1. hexagonal Co (No. 194), (6-1-50) face, unreconstructed stepped surface, (10-10) terraces with closely spaced top two planes, edge termination second lowest in PBEsol energy, with 5-fold coordinated Co as its least coordinated atom: LDA on rescaled PBEsol geometries (remark: not checked against measurements) E_vac − EF 4.9 eV; vs experiment: Co (phase not stated): work function 5 eV (clean surface in vacuum)